Simulation summary

rhombohedral Mg5Zn (space group R32, no. 155), neutral antisite Mg on the Zn sublattice, 48-atom cell | OFR2 (remark: doubtful) | density of states within about 0.4 eV of the Fermi level 0.335 states/eV per atom
tetragonal InNi5Te (space group P4/mmm, no. 123), I dopant on a Te site, 1 in 4 | PET-MAD-S 1.6 (machine-learned potential) | substitution energy 1.27 eV